Simulation summary

PBEsol ΔSCF on r2SCAN+rVV10 geometries run on clean (101̄0) surface of AlN, surface Al atom (bonded to 3 N, and to Cl of the adsorbate; level with the adsorbate-free surface's top heavy atom; Al-N 1.84 to 1.95 Å, Al-adsorbate Cl 2.20 Å; one of 2 alike) beside intact adsorbed TaCl5, adsorbate coverage of 1.08 per nm² (remark: its lab check passed, but had no case like this; partly dissociated, with a bond stretched by over 18%; at best metastable, as a reacted form is lower) finished: binding energy offset of the aluminum 2p3/2 photoemission peak from the substrate's own peak = 1.06 eV
HSE06 ΔSCF on r2SCAN+rVV10 geometries run on hydroxylated (010) surface of β-Ga₂O₃ with OH densities of 5.8 nm⁻² (terminal) and 5.8 nm⁻² (bridging), Al atom (in C4H10AlO; bonded to O and C, and to 3 O of the surface) of the adsorbed product of the step O-H* + AlMe2(OiPr) → O-AlMe(OiPr)* + CH4, adsorbate coverage of 0.73 per nm² (remark: not checked against measurements; the product may have lower forms) finished: Al 2p3/2 XPS chemical shift with respect to Al bound to O and 2 C in gas-phase dimethylaluminium isopropoxide = -0.51 eV
r2SCAN ΔSCF on r2SCAN+rVV10 geometries run on amorphous SiO₂ with 4.1 OH groups/nm², Al atom (in C4H10AlO; bonded to O and C, and to 2 O of the surface) of the adsorbed product of the step O-H* + AlMe2(OiPr) → O-AlMe(OiPr)* + CH4, adsorbate coverage of 0.69 per nm² (remark: not checked against measurements; one small patch, and a learned potential made the glass; the surface is metastable, as it has a lower form; the product may have lower forms) finished: Al 2p3/2 XPS chemical shift with respect to Al bound to O and 2 C in gas-phase dimethylaluminium isopropoxide = 0.18 eV, initial-state part of the Al 2p3/2 shift (relative to Al bonded to O and 2 C in gaseous AlMe2(OiPr)) = 0.75 eV, final-state (screening) contribution to the Al 2p3/2 core-level binding-energy shift relative to Al bonded to O and 2 C in gaseous AlMe2(OiPr) = -0.57 eV
PBEsol ΔSCF on r2SCAN+rVV10 geometries run on bare Ru(0001), Al atom (bonded to 3 Ru of the surface) of the adsorbed product of the step AlMe2* → AlMe* + Me* (earlier: AlMe3 monomer dissociates at its bond to Me), coverage 0.99 per nm² (remark: not checked against measurements; one Me had left the Al atom beforehand, which the equation doesn't show; the product may have lower forms) finished: core-level Al 2p3/2 binding-energy shift (relative to Al bonded to 3 C in gaseous AlMe3, after adding the adsorbate-free surface's work function) = -2.00 eV